Computed values

surface obtained by adding 7.3 F atoms per nm² to bare Al(111), recoil ejection of AlF from the surface, single trajectory, recoil energy 9.413 eV, whole AlF group kicked along the outward surface normal, 3 Al–F bonds to the surface, group's Al atom 1.58 Å below the topmost atom, 0.83 nm² cell, 0 K by r2SCAN molecular dynamics -> backward pull on the AlF unit 129.48 fs into the trajectory 0.13 eV/Å